Computed values

Calculations on the third transition state (TS3) in the aqueous cleavage of the Si-O bond of Si(OSiH3)F2-OSiH3, a cluster model of SiO2, by F⁻ (2 further explicit waters, etchant at 1 mol/L, associative path; at this point: 2 H transfers) with ωB97M-V/SMD//B3LYP-D4 yield a Si(central)–O(leaving) Wiberg index of 0.44, an IAO charge on the central Si atom of 1.92 e and an IAO atomic charge on the departing O atom of -0.94 e.
With RPBE//r²SCAN+rVV10, we obtain for the ligand transfer O* + SiF4 → O-SiF3* + F*, which hands F to a top Zr atom (originally bonded to 6 O) on clean monoclinic ZrO2(-111) surface (in-plane supercell area: 1.33 nm2) (remark: not checked against measurements; a higher saddle may lie on the way; the saddle covers only a later part of the step; the saddle covers only part of the step) an energy barrier for the back reaction of 0.30 eV.
Calculations on the reaction Zr-O-H* + Sn(NMe2)4 → Zr-O-Sn(NMe2)3* + HNMe2 (next cycle's ligand exchange; following O-H* + ZrCl4 → O-ZrCl3* + HCl and then O-ZrCl3* + H2O → O-ZrCl2(OH)* + HCl and then O-ZrCl2(OH)* + H2O → O-ZrCl(OH)2* + HCl and then O-ZrCl(OH)2* + H2O → O-Zr(OH)3* + HCl; the grafted Zr is bonded to one O and one OH of the surface) on α-cristobalite SiO2(101) with 4.9 single silanols per nm² (1.63 nm² cell) with r²SCAN+rVV10 yield a length of the newly formed Sn–O bond in the product of 2.03 angstrom.
Calculations on NH2NH on NH/Ir(211) at a precoverage of 9.1 NH/nm² (periodic surface cell of 1.09 square nanometres) with rev-vdW-DF2 (remark: this method missed its lab check on clean surfaces; the layer rearranges into a higher form than its reference, and a lower one may exist) yield a formation energy referenced to gas-phase NH3 and H2 of 1.34 eV and a change in adsorbate binding energy from the clean surface (positive = weakened, negative = strengthened) of 1.29 eV.
With r2SCAN, we obtain for the N_i-O_i defect pair in Ru (P63/mmc, No. 194) (96-atom host supercell) (remark: not checked against measurements) a binding energy of the lowest-energy configuration found (positive = attractive) of 0.017 eV.
Calculations on Mg on Al's site next to Y on Al's site in alpha-Al2O3 (R-3c) (in its lowest form at each charge) with HSE06 (remark: not checked against measurements) yield a minimum principal component of the elastic dipole tensor, charge state -1, Fermi level at the valence band maximum (positive for expansion) of 18.4 eV, a second-largest principal value of the elastic dipole tensor Pij at q = -1 with the Fermi level at the valence band edge (positive sign for expansion) of 33.8 eV and a highest elastic dipole principal value for the defect with charge -1, Fermi level at the top of the valence band (expansion positive) of 36.9 eV.
With rev-vdW-DF2//r²SCAN+rVV10, we obtain for the removal of one surface atom as SiO(g) on pristine p(2×2)-reconstructed Si0.5Ge0.5(100) slab with tilted dimers after O adsorption at 3.3 per nm² (in-plane supercell area: 1.23 nm2) (remark: not checked against measurements; a rebuilt layer, which a real surface needn't reach; an upper bound; one random arrangement of the alloy) a removal energy at the easiest site found, with any ligands taken from the surface of 3.06 eV.
With PBEsol on r²SCAN geometries, we obtain for Ru migration by the vacancy mechanism in HfC (Fm-3m) (on C's site, paired with a vacancy of C) (remark: not checked against measurements; activation energies built on it missed their lab check) a migration barrier in all three dimensions of 2.58 eV and an energy of the highest solute–vacancy exchange transition state above the lowest-energy solute–vacancy pair of 0.41 eV.